Computed values

formula, space group, functional, result
CeAgCl6 (cerium silver chloride), No. 12, hybrid DFT (HSE06), sizes of the largest moments within atomic spheres (Ag) 0.40 μB; sizes of the largest moments within atomic spheres (Cl) 0.13 μB
K2Ce2CoO6 (potassium cerium cobalt oxide), No. 12, hybrid DFT (HSE06), sizes of the largest moments within atomic spheres (Co) 2.58 μB